DFT results

* CdI2-type hafnium(IV) sulfide, B$_{i}$ defect: HSE06 + a hydrogenic model with r2SCAN's band mass (remark: a lower state may be missing; the guest may have taken a host atom's site; not converged with the cell's size; this method missed its lab check) (3+/2+) thermodynamic transition level above the valence band edge 1.62 eV, (3+/2+) thermodynamic transition level below the conduction band edge 0.21 eV
* CH$_3$NHCHCH$_2$/Ru(0001): rev-vdW-DF2 ΔZPE of adsorption 0.01 eV, Bader charge on the adsorbate (net) -0.22 e, work function change upon adsorption at one adsorbate per 1.02 nm² -1.20 eV, highest harmonic wavenumber of the adsorbate 3289 1/cm